## borosilicate glass with four B to 15 Si (modelled as Si30B8O72), reaction B-O + H2O → B-OH + H-O of one molecule with one B-O bond, at one 1.36 Å bond picked for a low transition state, with the attacked B bonded to 3 O, and the leaving O to 1 B and 1 Si at an angle of 141° to the bond
r²SCAN+rVV10 results
remark: this method missed its lab check on reaction energies; the glass is a bond-switching model
free energy of reaction (each gas at 1 bar, 25 °C): -0.09 eV
free energy of reaction (each gas at 1 bar, 400 °C): 0.48 eV
free energy of reaction (each gas at 1 bar, 900 °C): 1.19 eV

## baddeleyite-type (P21/c) ZrO2 with 4.69% of O sites left empty and no charge compensation of the vacancies, supercell of Zr32O61, σ_ij = 0 for all components
DFT-PBEsol results
remark: not checked against measurements
energy relative to the polar Pca21 phase: -39.9 meV per formula unit

## h-BN, F replacing N (F_N)
r²SCAN+rVV10 with HSE06 band edges results
remark: an unsure finite-size correction
zero phonon line (electron capture at charge +2): 3.59 eV
relaxation energy (electron capture at charge +2): 1.62 eV
mean phonon energy (electron capture at charge +2): 25 meV
lower bound on the Huang Rhys factor (electron capture at charge +2): 65.4
classical barrier to nonradiative capture (electron capture at charge +2): 0.60 eV
emission width at 300 K (electron capture at charge +2): 0.71 eV

## OH-terminated β-Ga2O3(010) (5.8 terminal and 5.8 bridging groups per nm²) after exchange of 5.8 OH groups per nm² for fluorine, reaction OH(surface) + HF(g) → F(surface) + H2O(g), lateral cell area of 1.37 nm²
r²SCAN+rVV10 results
remark: not checked against measurements
mean reaction energy (from zero up to this coverage): -0.30 eV
mean reaction energy (from 2.9 per nm² up to this coverage): -0.19 eV

## gas-phase reaction AlMeCl2(CO) → AlMeCl2 + CO
a collision-limit estimate on ωB97M(2)//PBE0-D3(BJ) results
remark: not checked against measurements
log10 of an upper bound on the high-pressure rate constant in s⁻¹ (200 °C): 13.0

## gaseous CoCp(cod), cod: 1,5-cyclooctadiene
PBE0-D3(BJ) results
shortest Co-C distance (centre to ligand): 1.994 Å
longest Co-C distance (centre to ligand): 2.100 Å
intrinsic atomic orbital charge on the central Co: 0.84 e
Bader charge on the central Co: 0.64 e

## isolated niobium adatom on a two-layer pseudomorphic niobium film on the (110) surface of molybdenum
transition-state theory on r²SCAN+rVV10 results
remark: not checked against measurements; functionals disagree on its spin; the added element's arrangement is assumed; only a scale, as the barrier is under 3 kT
rate per path of hopping in the easiest direction (400 °C): 9.4e+10 s⁻¹

## a-Si3N4 surface bearing 4.3 NH2 groups and 4.3 NH groups per nm², reaction CoCp(CO)2 → CoC7H5O2* (in which the surface's Si-N bond parts; CoCp(CO)2 = dicarbonyl(cyclopentadienyl)cobalt), lateral cell area: 1.16 nm²
rev-vdW-DF2//r²SCAN+rVV10 results
remark: not checked against measurements; its edge-sharing tetrahedra may be unusually reactive; one patch of a glass that a learned potential made; the slab has a lower form
reaction energy (from the separated reactants to the adsorbed products, with the surface annealed): -0.64 eV